oxygen vacancy near the HfO2/Si(001) interface, 1.1 Å into the amorphous HfO2 from interface 1, the upper (001) face of Si against HfO2, total charge +1, reaction: H in the O vacancy → the vacancy + H on a nearby anion
functional: HSE06 + transition-state theory with a kT/h prefactor
remark: one path at one site in one model; not checked against measurements
log₁₀ of the forward reaction rate (s⁻¹) including zero-point energy at 125 °C: -5.4
log₁₀ of the forward reaction rate (s⁻¹) including zero-point energy at 400 °C: 2.3

amorphous indium zinc oxide with an atomic In:Zn ratio of 1:3, O atom (bonded to 1 In and 3 Zn at 1.96 to 2.30 Å), defect-free, melt-quenched sample 3
functional: r2SCAN
remark: such values missed their lab check; a learned potential made the glass
C_Q(¹⁷O): 1.55 MHz
EFG asymmetry parameter η: 0.65

amorphous indium gallium zinc oxide with an atomic ratio of In:Ga:Zn = 1:1:4, In atom (bonded to 6 O; to 5 O without the defect; 2.67 Å from the defect) at interstitial H (charge -1; as a hydroxyl; nearest metals Zn at 2.5 Å, In at 2.5 Å, Zn at 2.6 Å, Zn at 2.6 Å and In at 2.7 Å)
functional: r2SCAN
remark: such values missed their lab check, which had only other elements; a learned potential made the glass; it may ionize in a larger cell; metals trap two of the electrons, and in HSE06 such forms are almost never as stable as charge +1; includes a lasting rearrangement of the glass
¹¹⁵In nuclear quadrupole coupling constant (C_Q): 84 MHz
EFG asymmetry parameter η: 0.49

scandium-doped R3m InGaZnO4 with a dopant concentration of 3.1×10²¹ cm⁻³ (25% of the zinc sites), Ga/Zn layer-ordered crystal, periodic neutral dopants, pristine r2SCAN cell, no SOC
functional: r2SCAN
remark: not checked against measurements; the valence band edge is ill-defined
shift on doping of the fourth-lowest level into which the valence band edge splits: 5.648 eV
spectral weight of the fourth-lowest level into which the valence band edge splits: 8.0 %

bare W(110), C atom (in C8H23HfN4; bonded to 3 H and N; one of 7 alike) of reacted Hf(NMe2)4 (split into C8H23HfN4 (on W) and H (on W)), coverage 0.88 per nm²
functional: r2SCAN+rVV10
remark: other products may be lower
length of the C–H bond: 1.10 Å
length of the C–N bond: 1.47 Å
vertical distance above the highest heavy atom of the adsorbate-free surface: 3.0 Å

polar o-Hf0.5Zr0.5O2 with 6.25% of the cations replaced by Sr and 3.12% of the O sites left vacant as compensation, one Hf15Zr15Sr2O62 quasi-random supercell as a single-domain (001) film, equibiaxial strain of 0%, Voigt axes set with 1 on the long axis and 3 on the polarization vector counted from the fluorite structure
functional: PBEsol
remark: not checked against measurements
piezoelectric constant e33: -1.35 C m⁻²
piezoelectric constant e31: -1.15 C m⁻²
piezoelectric constant e32: -1.72 C m⁻²
piezoelectric constant e15: -0.27 C m⁻²
piezoelectric constant e24: 0.57 C m⁻²

surface reaction Ta(CH3)3_ads → Ta(CH3)2_ads + CH3_ads on Al3Ta(110), Al termination
functional: harmonic transition-state theory on rev-vdW-DF2
remark: this method missed its lab check on barriers; the saddle has no imaginary mode on a rigid slab
log10 k_fwd (s⁻¹) at 200 °C: 6.8
log10 k_fwd (s⁻¹) at 300 °C: 8.0
log10 k_fwd (s⁻¹) at 400 °C: 8.8
log10 of the site-normalized backward rate constant in s⁻¹ at unit coverages, 300 °C: 7.0

α-quartz SiO2, C_Si-V_O complex, charge +2, atom: O with 3 Si at 1.77 to 1.81 Å, 1.8 Å from the defect
functional: r2SCAN ΔSCF
remark: such values missed their lab check
final-state contribution to the O 1s core-level shift relative to the perfect crystal: -0.39 eV

slab model of the orthorhombic Pca21 Hf0.5Zr0.5O2 (111) surface (free-standing, 4 cation layers), P ∥ c, alternating Hf/Zr planes, 4 H2O(ads) per face and 1 H⁺ moved (P+ face → P− face) per 45 Å²
functional: r2SCAN+rVV10
remark: not checked against measurements
interlayer spacing between cation layers 1 and 2 (numbered from the positively polarized surface): 2.934 Å
interlayer spacing between cation layers 2 and 3 (numbered from the positively polarized surface): 2.939 Å
interlayer spacing between cation layers 3 and 4 (numbered from the positively polarized surface): 2.939 Å

NiSi (MnP-type), (011) twin boundary, Cu on Ni site, Ni-site substitution at the loosest site, GB area per solute 0.66 nm²
functional: r2SCAN
remark: not checked against measurements
segregation energy relative to a substitutional site in bulk NiSi (negative = favorable segregation): -0.30 eV

diamond cubic Si [Fd-3m], B on Si's site next to a vacancy of Si, charge 0, spin 1/2, about Cs symmetry, nucleus: Si with 3 Si at 2.37 to 2.47 Å, 3.7 Å from the atom with the most spin, mean of 2 alike
functional: PBEsol on HSE06 geometries
remark: the isotropic part lacks core polarization
²⁹Si a_iso: -53.8 MHz
b(²⁹Si) (A∥ = a + 2b): -3.49 MHz

wurtzite Ga0.500Sc0.500N, 180° domain wall, (21-30) wall plane, array of kinks spaced 2.5 cells apart on an IDB*, wall moves as the kinks move, one random distribution of the atoms over 216 sites
functional: PBEsol on r2SCAN+rVV10 geometries
remark: not checked against measurements
areal energy density of the domain wall: 177 mJ/m²